Calculated properties

alpha-cristobalite SiO2 (101) surface carrying 4.9 × 10¹⁴ single silanols/cm², band of the O-H stretch of weakly hydrogen-bonded OH bonded to Si (one mode per cell) at the reacting site after the step Y-O-H* + HfCl4 → Y-O-HfCl3* + HCl (earlier: YCp3 binds at O-H and loses Cp as CpH, then H2O replaces the grafted group's Cp with OH, releasing CpH (twice)), 1.6 nm² cell by rev-vdW-DF2 (remark: one OH had gained or lost an atom beforehand, which the equation doesn't show; the product may have lower forms) → bond length averaged over the stretching bonds 0.976 angstrom
bare Ge(001) slab with the (2×1) reconstruction, band of the antisymmetric B-H stretch of BH2 bonded to two Ge (one mode per cell) at the reacting site after the step BH3(g) → BH2* + H* (at the two atoms of one dimer (bare Ge and bare Ge)), 2.6 nm² cell by r²SCAN+rVV10 (remark: other bonds also changed, which the equation doesn't show; the product may have lower forms) → bond length averaged over the stretching bonds 1.201 angstrom, Cartesian interatomic force constant along the bond 20.7 eV/Å²